DFT results

Q: What does MACE-MPA-0 (machine-learned potential) give for WAs (tungsten arsenide) (P4/nmm) (with the lattice vectors of WSi)?
A: The c44 is 189.8 GPa, the Poisson's ratio (Voigt–Reuss–Hill average) is 0.321, the longitudinal acoustic velocity (polycrystalline average) is 6.905 km s⁻¹, the polycrystalline transverse sound velocity is 3.546 km s⁻¹ and the elastic-constant Debye temperature TD is 488.3 K.

Task: estimate the LC-ωPBE result for Li2SrCrO4 (lithium strontium chromium oxide) (I-42m).
Answer: c44 39.87 GPa, highest spin magnetic moment among all atomic sites 1.626 μB, Poisson's ratio (Voigt–Reuss–Hill average) 0.289, longitudinal acoustic velocity (polycrystalline average) 6.242 km s⁻¹, polycrystalline transverse sound velocity 3.400 km s⁻¹ and elastic-constant Debye temperature TD 497.6 K

Task: estimate the SevenNet-l3i5 (machine-learned potential) result for the Ta-Mo-Pd compound Ta2MoPd9 (P4/mmm).
Answer: c44 58.83 GPa, Poisson's ratio (Voigt–Reuss–Hill average) 0.370, longitudinal acoustic velocity (polycrystalline average) 4.529 km s⁻¹, polycrystalline transverse sound velocity 2.056 km s⁻¹ and elastic-constant Debye temperature TD 276.2 K

Task: estimate the DFT-PBEsol result for Mn4C (manganese carbide) (Pm-3m) (remark: doubtful).
Answer: c44 133.3 GPa, highest spin magnetic moment among all atomic sites 3.137 μB, Poisson's ratio (Voigt–Reuss–Hill average) 0.206, longitudinal acoustic velocity (polycrystalline average) 7.776 km s⁻¹, polycrystalline transverse sound velocity 4.731 km s⁻¹ and elastic-constant Debye temperature TD 715.7 K

Q: What does MEAM (force field) give for Mn2Fe3Co2 (I4mm)?
A: The c44 is 76.84 GPa, the Poisson's ratio (Voigt–Reuss–Hill average) is 0.355, the longitudinal acoustic velocity (polycrystalline average) is 5.530 km s⁻¹, the polycrystalline transverse sound velocity is 2.618 km s⁻¹ and the elastic-constant Debye temperature TD is 386.3 K.

Task: estimate the PET-OMat-S (machine-learned potential) result for Y2CoNi4Ge3 (P-4m2).
Answer: c44 55.43 GPa, Poisson's ratio (Voigt–Reuss–Hill average) 0.353, longitudinal acoustic velocity (polycrystalline average) 4.947 km s⁻¹, polycrystalline transverse sound velocity 2.360 km s⁻¹ and elastic-constant Debye temperature TD 316.0 K

Task: estimate the PET-OMat-S (machine-learned potential) result for Ta7Mo (I4/mmm).
Answer: c44 29.95 GPa, Poisson's ratio (Voigt–Reuss–Hill average) 0.419, longitudinal acoustic velocity (polycrystalline average) 3.857 km s⁻¹, polycrystalline transverse sound velocity 1.442 km s⁻¹ and elastic-constant Debye temperature TD 186.2 K

Q: What does PET-OMAD-S (machine-learned potential) give for the Ir-Cu-Al compound IrCu5Al (R3m)?
A: The c44 is 55.73 GPa, the Poisson's ratio (Voigt–Reuss–Hill average) is 0.327, the longitudinal acoustic velocity (polycrystalline average) is 4.940 km s⁻¹, the polycrystalline transverse sound velocity is 2.503 km s⁻¹ and the elastic-constant Debye temperature TD is 361.2 K.

Q: What does DFT-PBEsol give for the Ba-Ag-Ga compound BaAgGa6 (P4/mmm)?
A: The c44 is 34.58 GPa, the Poisson's ratio (Voigt–Reuss–Hill average) is 0.307, the longitudinal acoustic velocity (polycrystalline average) is 3.818 km s⁻¹, the polycrystalline transverse sound velocity is 2.015 km s⁻¹ and the elastic-constant Debye temperature TD is 245.0 K.

Task: estimate the DFT-PBEsol result for LiYRhSb (F-43m).
Answer: c44 68.91 GPa, Poisson's ratio (Voigt–Reuss–Hill average) 0.276, longitudinal acoustic velocity (polycrystalline average) 4.913 km s⁻¹, polycrystalline transverse sound velocity 2.731 km s⁻¹ and elastic-constant Debye temperature TD 347.8 K

Task: estimate the PET-OMat-S (machine-learned potential) result for Cl4I2K2Te (I4/m).
Answer: c44 3.97 GPa, Poisson's ratio (Voigt–Reuss–Hill average) 0.282, longitudinal acoustic velocity (polycrystalline average) 1.837 km s⁻¹, polycrystalline transverse sound velocity 1.013 km s⁻¹ and elastic-constant Debye temperature TD 100.1 K

Task: estimate the PET-OMat-S (machine-learned potential) result for the Ta-W compound Ta5W4 (I4/mmm).
Answer: c44 64.85 GPa, Poisson's ratio (Voigt–Reuss–Hill average) 0.363, longitudinal acoustic velocity (polycrystalline average) 4.251 km s⁻¹, polycrystalline transverse sound velocity 1.972 km s⁻¹ and elastic-constant Debye temperature TD 256.1 K